Calculated properties

Cu/Co1/Ni3/Co1/Rh1/Cu1/Zn1 (ε = +2%) / Quantum ESPRESSO (ultrasoft) / Φ: 4.71 eV
ScNiAs (space group P-62m, no. 189) / r²SCAN / density: 6.51 g/cm^3 / ΔE vs. competing phases: 39 meV atom⁻¹ / cohesive energy per atom: 4.90 eV atom⁻¹ / total DOS at the Fermi energy: 0.27 per eV per atom